Calculated properties

Compound  System  Functional  Remark  Result
Gd-substituted CaTiO<sub>3</sub> perovskite (2 Gd replacing Ca, 1 Ca vacancy, 8-f.u. cell)  cell relaxed to zero stress, most favorable configuration found, in space group Pm  r²SCAN+rVV10  not checked against measurements  Ca-site ECoN 7.6; maximum Ca displacement from the ideal position 0.32 Å; mean bond distance around Ti 1.944 Å; min. Ti bond length 1.816 Å; Ti-site ECoN 5.8; maximum Ti displacement from the ideal position 0.15 Å
antipolar o-ZrO<sub>2</sub> (Pbca) with 6.25% Ca cation substitution compensated by 3.12% vacancies on the O sublattice  coherent with the (111) plane of the polar phase at 0% biaxial strain, in its own most stable orientation, one SQS supercell (Zr<sub>30</sub>Ca<sub>2</sub>O<sub>62</sub>)  r²SCAN+rVV10  -  effective coordination of Ca atoms 5.8; mean bond length around Ca 2.314 Å; effective coordination of Zr atoms 6.6; mean bond length around Zr 2.143 Å; effective coordination of O atoms 3.4; mean bond length around O 2.146 Å